First-principles data

[GGA-PBEsol] PtRh₄Al₅ in P4/m, No. 83: computed energy band gap = 0.0 eV
[GGA-PBE] α-Si₃N₄, -3% uniaxial strain along [1-100] (remark: doubtful: it includes the strain energy of another functional's geometry): total energy per atom referenced to zero strain = 13.20 meV/atom